Simulation summary

Task: estimate the r2SCAN+rVV10 result for a surface Ti atom (bonded to 5 N, and to O of the adsorbate; 0.1 Å below the adsorbate-free surface's top heavy atom) beside intact adsorbed MeOH on bare TiN(100) surface (surface concentration Γ = 0.86 nm⁻²).
Answer: shortest Ti–N bond length 2.06 Å, Ti-N bond length (max) 2.14 Å and distance from surface Ti to the bonded O atom of the adsorbate 2.25 Å